First-principles data

Calculations on the Al–Ni complex (Al_Si–Ni_i) in diamond cubic elemental silicon (Fd-3m) (charge 0, spin 1/2, about Cs symmetry, nucleus: Si with 4 Si at 2.36 Å, 5.88 Å from the atom with the most spin, mean of 2 alike) with DD-PBE0 on HSE06 geometries (remark: the isotropic part lacks core polarization) yield an isotropic ²⁹Si hyperfine coupling a of -9.85 MHz and an axial ²⁹Si hyperfine coupling b (A∥ = a + 2b) of -2.63 MHz.